zincite (ZnO), nitrogen-copper pair (N_O–Cu_Zn), charge +2, spin 1, about Cs symmetry, nucleus: O with 1 Cu at 1.85 Å and 3 Zn at 1.96 to 2.00 Å, 2.99 Å from the atom with the most spin, mean of 2 alike
functional: HSE06
¹⁷O isotropic hyperfine coupling constant: -11.2 MHz
¹⁷O dipolar hyperfine coupling T (A∥ = a_iso + 2T): -6.68 MHz
¹⁷O quadrupole coupling constant: -1.11 MHz
asymmetry of the EFG tensor: 0.33
spin density integrated over the atom's Voronoi cell: 0.071 electrons
PAW-sphere s spin population of the atom: 0.003 electrons

an O vacancy near the interface of amorphous HfO2 on amorphous InGa3Zn2O8, 5.8 Å into the amorphous HfO2 from interface 1, at a site bonded to 4 Hf, Fermi level at the VBM of amorphous InGa3Zn2O8, against O2 molecules
functional: r²SCAN
remark: one site in one model; not converged with the cell's size; a lower structure may be missing; not checked against measurements
formation energy for a defect charge of +2: -1.22 eV

amorphous 1:3:2 indium-gallium-zinc oxide, Ga atom (bonded to 4 O; 3.53 Å from the defect) at interstitial H (charge -1; as H on metal; nearest metals Ga at 1.5 Å, Zn at 2.6 Å, Ga at 3.0 Å, Ga at 3.0 Å and Ga at 3.1 Å)
functional: HSE06 on r2SCAN geometries
remark: such values missed their lab check; a learned potential made the glass; usually not the lowest form at this charge
⁷¹Ga quadrupole coupling constant (C_Q): -11.4 MHz

CHCHCCH* dissociation to CHCCHC* + H* at the (111) surface of copper
functional: harmonic transition-state theory on RPBE//rev-vdW-DF2
log10 k_fwd (s⁻¹) at 200 °C: -4.1
log10 k_fwd (s⁻¹) at 300 °C: -1.1
log10 k_fwd (s⁻¹) at 400 °C: 1.1
log10 of the reverse reaction rate per site in s⁻¹ at unit coverages and 300 °C: 7.4

bare molybdenum(110), reaction C4H4N* + H2 → pyrrole + H* at a full inhibitor layer of pyrrole (bound by pyrrole → C4H4N* + ½ H2; 4.6 per nm²), A = 1.54 nm², P = 10 Pa
functional: transition-state theory on rev-vdW-DF2//r2SCAN+rVV10
remark: r2SCAN+rVV10 missed its lab check on layers' densities and losses
Arrhenius activation energy for product desorption into the gas phase at 250 °C: 0.46 eV
log10 of the desorption rate constant of the gaseous product in s⁻¹ at 250 °C: 11.2

the gas-phase dissociation SiCl2(CO)⁻ → SiCl(CO)⁻ + Cl
functional: ωB97M-V//ωB97X-D3(BJ)
remark: not checked against measurements
energy of dissociation at 0 K: 3.60 eV

zinc-blende GaAs [F-43m], substitutional germanium on the arsenic site, q = -1, n_def = 1 × 10²⁰ cm⁻³, no scattering by free carriers
functional: r2SCAN + T-matrix and Boltzmann transport
remark: this method missed its lab check on dopants that give free carriers; the change in the bonds probably reaches beyond the atoms calculated
mode-averaged phonon scattering rate at 0.5 THz due solely to defect-induced mass disorder: 1.2e-05 ns⁻¹
mode-averaged phonon scattering rate at 1 THz due solely to defect-induced mass disorder: 0.00022 ns⁻¹
mode-averaged phonon scattering rate at 1.5 THz due solely to defect-induced mass disorder: 0.0016 ns⁻¹
mode-averaged phonon scattering rate at 2 THz due solely to defect-induced mass disorder: 0.011 ns⁻¹
mode-averaged phonon scattering rate at 3 THz due solely to defect-induced mass disorder: 0.021 ns⁻¹
mode-averaged phonon scattering rate at 4 THz due solely to defect-induced mass disorder: 0.0079 ns⁻¹

ligand-exchange equilibrium [B(OH)3] + C2H5NO2 ⇌ [B(C2H4NO2)(OH)2] + H2O in water, ligand, in any protonation state: glycinate
functional: ωB97M-V/C-PCM//B3LYP-D4 with no outer waters
remark: not checked against measurements, and ωB97M-V/SMD's mean absolute error on binding constants is 8.1 log units
log10(Keq) at T = 25 °C: 0.6

vacant N site near the junction of Si3N4 with the (001) surface of Si, 3.2 Å from interface 1 in a-Si3N4, coordinated by 3 Si
functional: r²SCAN
remark: one site in one model; a metastable level in HSE06; the defect moves or rebonds away from this site; the same calculation in HSE06 missed its lab check
ε(0/-1) − E_VBM, Si: 0.27 eV

amorphous InGaZnO4 (cooled at 3 K/ps), O atom (bonded to 2 In and 1 Zn; to 2 In, 1 Ga and 1 Zn without the defect; 3.68 Å from the defect) at interstitial H (charge -1; as H on metal; nearest metals Zn at 1.7 Å, Ga at 1.8 Å, Ga at 3.0 Å, Zn at 3.3 Å and Ga at 3.3 Å)
functional: LAK on r2SCAN geometries
remark: such values missed their lab check; a learned potential made the glass; usually not the lowest form at this charge; includes a lasting rearrangement of the glass
electric quadrupole coupling constant C_Q of the O-17 nucleus: 3.77 MHz

individual Sc atom on a free-standing 1H-MoSe2 membrane with a single-atom Mo vacancy
functional: HSE06+rVV10 on r2SCAN+rVV10 geometries
remark: the same calculation in r2SCAN+rVV10 missed its lab check
E_bind at the most favourable binding site, free-atom reference, positive when bound: 10.74 eV
relative energy of the deepest site (zero: adatom on pristine sheet): -9.13 eV

a-Al2O3 functionalized with OH at 7.2 groups/nm², C atom (bonded to 3 H and C) of intact adsorbed EtOH, 0.90 nm⁻² coverage
functional: r2SCAN on r2SCAN+rVV10 geometries
remark: one small patch, and a learned potential made the glass; the surface is metastable, as it has a lower form
ground-state QTAIM charge of C: 0.00 e
net Bader charge of the core-ionized carbon atom, core-hole charge included: -1.09 e
gain in QTAIM electron population of the adsorbate due to the core hole (exaggerates the charge transfer): 0.07

PF2 adsorbed on Al/Ni-terminated NiAl(110)
functional: rev-vdW-DF2
remark: this method missed its lab check
ΔEf (vs. HF(g), PH3(g), H2(g)): -1.59 eV

α-PdCl2(110), reaction Pd* + 2 Cl* + TMEDA(g) → Pd vacancy + PdCl2(TMEDA)(g) (TMEDA = tetramethylethylenediamine) at a top Pd atom (originally bonded to 4 Cl), 1.55 nm² cell
functional: RPBE//r2SCAN+rVV10
remark: not checked against measurements
overall reaction energy per atom removed: 0.10 eV

TaN [P-6m2], WC-type crystal, [10-10] compressive loading, cell otherwise free to relax
functional: r²SCAN
lowest phonon frequency at 16% compressive strain (small-supercell wavevectors, translational modes excluded, negative if imaginary): 3.64 THz

the gas-phase ion-pair formation e⁻ + SeHI → SeH⁺ + I⁻ + e⁻
functional: PBE0-D3(BJ)//ωB97X-D3(BJ)
remark: not checked against measurements
Eth (thermochemical, 0 K): 8.60 eV

a free-standing (101) film of 7 cation layers cut from monoclinic (P21/c) Hf0.5Zr0.5O2, Hf and Zr in alternate planes, bare
functional: HSE06 on r2SCAN+rVV10 geometries
remark: not checked against measurements; the k-mesh can miss a band edge
ionisation potential averaged over the two faces: 7.12 eV
electron affinity E_vac − EC (avg. of both sides): 1.56 eV
theoretical Eg (counting any surface states): 5.6 eV

single O atom inserted into amorphous MoN, in one cell, at the most stable site, with nearby atoms Mo 2.10, Mo 2.12, Mo 2.21, Mo 2.25, Mo 2.37 Å away, without zero-point energy
functional: PBEsol on rescaled r2SCAN geometries
remark: not checked against measurements; a most stable site has a host atom moved to another place, and a lower one may have been missed; a learned potential made the glass
solution energy per atom at the most stable site relative to triplet O2 gas: -3.10 eV

4H-SiC [P63mc], F on C's site next to a vacancy of Si, 4H polytype, charge 0, spin 1/2, on the hexagonal site of C and the quasi-cubic site of Si, about C1 symmetry, nucleus: Si with 4 C at 1.83 to 1.90 Å, 1.83 Å from the atom with the most spin, the 3rd highest in isotropic coupling's size of 3 such
functional: r2SCAN on HSE06 geometries
spin density integrated over the atom's Voronoi cell: 0.011 electrons

cassiterite (SnO2), substitutional selenium on the oxygen site
functional: G0W0@r2SCAN + r2SCAN relaxation energies
remark: the host's gap may be too narrow; not converged with the cell's size; not checked against measurements
trap level Et − Ev (+/0): 1.47 eV

oxygen vacancy (V_O) in amorphous indium gallium zinc oxide with In:Ga:Zn = 4:1:1
functional: HSE06
remark: a learned potential made the glass; not checked against measurements; the RPA puts such levels lower in energy; some of its traps are shallow in r2SCAN, and may ionise in a larger cell
standard deviation over samples of the +2/0 transition level, between each charge's most stable site: 0.17 eV

amorphous WO3 with 4.1 OH per nm² (a model of tungsten's native oxide), reaction O-H* + Ru(PhEt)(Et-chd) → O-Ru(Et-chd)(PhEt·H)* (Ru(PhEt)(Et-chd) = (1-ethyl-1,4-cyclohexadiene)(ethylbenzene)ruthenium), 1.46 nm² cell
functional: r2SCAN+rVV10
remark: one patch of a glass that a learned potential made; the path runs on past a lower product
H–C bond length of the newly formed bond in the product: 1.09 angstrom
Ru–O bond length of the newly formed bond in the product: 2.22 angstrom

amorphous hydrogenated silicon carbonitride (a-SiCN:H) containing 21 at.% hydrogen (Si46N32C26H28 model), one Ar atom, site: bottleneck of one cell, ring atoms: 6 Si, 3 C, 3 N, center to nearest atom of undisturbed glass: 0.64 Å, closest contact: Ar–H 2.30 Å
functional: rev-vdW-DF2 on r2SCAN+rVV10 geometries
remark: not checked against measurements; the glass is a bond-switching model; bonds of the glass change
permeation barrier (highest point on the lowest-barrier path through the glass, relative to the free gas): 4.39 eV
Ea for diffusion (highest transition state on the easiest route through the glass vs. the most stable site): 4.63 eV

c-Si, carbon-sulfur pair (C_i–S_Si), charge +1, spin 1/2, about Cs symmetry, nucleus: C with 1 S at 1.74 Å and 2 Si at 1.89 Å, part of the defect and with the most spin
functional: r2SCAN on HSE06 geometries
remark: in a test radical the isotropic part was over 25% off the all-electron value
isotropic ¹³C hyperfine coupling constant: 82.6 MHz
dipolar ¹³C hyperfine coupling constant T (A∥ = a_iso + 2T): 40.7 MHz

SiF4 on (2×1) Si0.5Ge0.5(100) with the dimer dangling bonds saturated by chlorine, one Cl per dimer atom, undissociated, 0.82 molecules/nm²
functional: RPBE-D3//r2SCAN+rVV10
remark: not checked against measurements; one random arrangement of the alloy
adsorption energy, defined as E(adsorbate/surface) − E(surface) − E(free adsorbate): -0.14 eV

MoSi2 [I4/mmm], (102) surface, outer planes as cut: Si/Mo/Si/Si at depths of 0.0/0.4/0.9/1.2 Å, axes: 3.2 × 3.2 × 7.9 Å
functional: r2SCAN+rVV10//rev-vdW-DF2
remark: not checked against measurements
E_vac − EF: 4.8 eV
observed: MoSi2 (I4/mmm): work function = 4.73 eV

amorphous SiBCN containing 8 atomic percent hydrogen (modeled as Si28B24N54C8H10), reaction Si-C + NH3 → Si-NH2 + H-C of one molecule with one Si-C bond, for one 1.93 Å Si–C bond selected for low transition-state energy, attacked Si coordinated by 3 N and 1 C, leaving C by 2 B and 2 Si, at 95°, 112° and 129° to the breaking bond
functional: transition-state theory on r2SCAN+rVV10
remark: not checked against measurements; the glass is a bond-switching model; this glass's gap and easiest reactions may be those of defects; may be several orders of magnitude too high; no tunnelling or back reaction
log10 of the first-order rate constant in s⁻¹ at 25 °C for a molecule adjacent to the bond: -6.8
base-10 logarithm of the per-bond reaction rate in s⁻¹ under equilibrium with the gas phase (p = 1 bar, T = 25 °C): -6.8

polar Pca2₁ phase of Hf0.5Zr0.5O2 with 6.25 cat.% Ge, (111) film, εxx = εyy = +1%, single SQS cell (Hf15Zr15Ge2O64)
functional: LDA
remark: not checked against measurements
theoretical Eg (counting any defect levels): 3.8 eV

bare TiN(100), reaction imidazole → C3H3N2* + H* (by C-H scission, on the surface's metal atoms), 1.16 nm² cell
functional: r2SCAN+rVV10
remark: this method missed its lab check on barriers; its electronic state is in doubt
activation energy from the adsorbed state: 1.06 eV
ETS − E(separated reactants): -0.08 eV

gas-phase dissociative electron attachment e⁻ + GeH3(NEt2) → GeH2(NEt2) + H⁻
functional: r2SCAN-D4//ωB97X-D3(BJ)
remark: not checked against measurements
Eth (thermochemical, 0 K): 2.49 eV

gas-phase dissociation Hacnac⁺ → CH3NHC(CH2)CHC(O)CH3⁺ (rearranged) + H, parent molecule: 4-methylamino-3-penten-2-one
functional: ωB97M-V//ωB97X-D3(BJ)
remark: not checked against measurements
energy of dissociation at 0 K: 3.13 eV

amorphous 1:3:6 indium-gallium-zinc oxide, In atom (bonded to 5 O at 2.05 to 2.44 Å), defect-free, melt-quenched sample 3
functional: LAK on r2SCAN geometries
remark: such values missed their lab check, which had only other elements; a learned potential made the glass
¹¹⁵In quadrupolar coupling constant C_Q: -372 MHz